DFT results

Within r2SCAN, 119Sn Mössbauer spectroscopy of Sr2SnGe2 [Cmmm, no. 65] is found to have a Sn Mössbauer isomer shift with respect to CaSnO3 or SnO2 of 2.43 mm/s, a Sn Mössbauer ΔEQ of 2.11 mm/s, an electric field gradient Vzz at Sn of -23.3 ×10²¹ V/m² and a Sn quadrupolar asymmetry parameter ηQ of 0.77.

Within r2SCAN+rVV10, 119Sn Mössbauer spectroscopy of AgScSnSe3 [Pnma, no. 62] is found to have a Sn Mössbauer isomer shift with respect to CaSnO3 or SnO2 of 2.82 mm/s, a Sn Mössbauer ΔEQ of 1.18 mm/s, an electric field gradient Vzz at Sn of -13.7 ×10²¹ V/m² and a Sn quadrupolar asymmetry parameter ηQ of 0.46.

119Sn Mössbauer spectroscopy of Ag2SnGeSe4 [Pmn21, no. 31] was studied in r2SCAN+rVV10, where its Sn Mössbauer isomer shift with respect to CaSnO3 or SnO2 equals 3.34 mm/s, its Sn Mössbauer ΔEQ equals 0.81 mm/s, its electric field gradient Vzz at Sn equals -9.77 ×10²¹ V/m² and its Sn quadrupolar asymmetry parameter ηQ equals 0.12.

Within r2SCAN+rVV10, 119Sn Mössbauer spectroscopy of LaSnTe3 [C2/m, no. 12] is found to have a Sn Mössbauer isomer shift with respect to CaSnO3 or SnO2 of 3.38 mm/s, a Sn Mössbauer ΔEQ of 1.18 mm/s, an electric field gradient Vzz at Sn of -14.2 ×10²¹ V/m² and a Sn quadrupolar asymmetry parameter ηQ of 0.07.

119Sn Mössbauer spectroscopy of Pd4Au4Sn [I4/mmm, no. 139] was studied in r2SCAN, where its Sn Mössbauer isomer shift with respect to CaSnO3 or SnO2 equals 1.83 mm/s, its Sn Mössbauer ΔEQ equals -0.75 mm/s, its electric field gradient Vzz at Sn equals 9.02 ×10²¹ V/m² and its Sn quadrupolar asymmetry parameter ηQ equals 0.00.

119Sn Mössbauer spectroscopy of SrAuZn2Sn [Imm2, no. 44] was studied in r2SCAN, where its Sn Mössbauer isomer shift with respect to CaSnO3 or SnO2 equals 1.93 mm/s, its Sn Mössbauer ΔEQ equals 0.69 mm/s, its electric field gradient Vzz at Sn equals -7.46 ×10²¹ V/m² and its Sn quadrupolar asymmetry parameter ηQ equals 0.89.

119Sn Mössbauer spectroscopy of TlTiSnCl6 [C2/c, no. 15] was studied in r2SCAN+rVV10, where its Sn Mössbauer isomer shift with respect to CaSnO3 or SnO2 equals 4.09 mm/s, its Sn Mössbauer ΔEQ equals 0.58 mm/s, its electric field gradient Vzz at Sn equals -6.20 ×10²¹ V/m² and its Sn quadrupolar asymmetry parameter ηQ equals 0.88.

Within r2SCAN, 119Sn Mössbauer spectroscopy of Sr2Ag3Zn4Sn [P-4m2, no. 115] is found to have a Sn Mössbauer isomer shift with respect to CaSnO3 or SnO2 of 1.92 mm/s, a Sn Mössbauer ΔEQ of 0.86 mm/s, an electric field gradient Vzz at Sn of -10.4 ×10²¹ V/m² and a Sn quadrupolar asymmetry parameter ηQ of 0.00.